As measured, NNbO2Sr (phase not stated) has a band gap of 1.8 eV. When NNbO2Sr (space group Ima2) is calculated with DFT-HSE06, the theoretical energy gap is 2.6 eV.
We ran DFT-r2SCAN on NpO6Rb2Tl (space group I4/mmm) and found that its energy above the convex hull is 40 meV/atom, its cohesive energy per atom is 4.55 eV per atom, its density ρ is 7.09 g/cc and its formation energy with SOC is -2.077 eV per atom.
When AlAuGdLi (space group F-43m) is calculated with DFT-r2SCAN, the nearest-neighbour bond length d(Gd–Au) is 2.91 angstrom, the nearest-neighbour bond length d(Li–Al) is 2.91 angstrom and the nearest-neighbour bond length d(Li–Gd) is 2.91 angstrom.
We ran DFT-r2SCAN on Al7Rh5Sc6 (space group P6_3/mcm) and found that its density of states at the Fermi energy is 0.49 per eV per atom.
When Hf3NbZn12 (space group P4/mmm) is calculated with DFT-r2SCAN, the elastic constant C11 is 145 GPa, the elastic constant C12 is 111 GPa, the elastic constant C13 is 101 GPa, the elastic constant C33 is 148 GPa, the elastic constant C44 is 84.7 GPa and the elastic constant C66 is 87.3 GPa.
When Ga2La5Pt (space group Pbam) is calculated with DFT-r2SCAN, the CIE 1976 lightness is 81, the color coordinate a* is 0.00, the CIE 1976 b* coordinate is 3 and the C* (CIELAB color) is 3.
We ran DFT-r2SCAN on AsC2S3Sc6 (space group C2/m) and found that its shear modulus μ is 82.5 GPa, its tensile modulus is 199 GPa, its Poisson ratio is 0.21, its density ρ is 3.87 g/cc, its hydrostatic bulk modulus is 113 GPa and its universal anisotropy index (5G_V/GR + KV/KR − 6) is 0.08.
When Hf2K3NaS6 (space group C2/m) is calculated with DFT-r2SCAN, the mean net atomic charge of K from Bader analysis is 0.80 e, the mean net atomic charge of Na from Bader analysis is 0.86 e, the mean net atomic charge of Hf from Bader analysis is 2.29 e and the mean net atomic charge of S from Bader analysis is -1.31 e.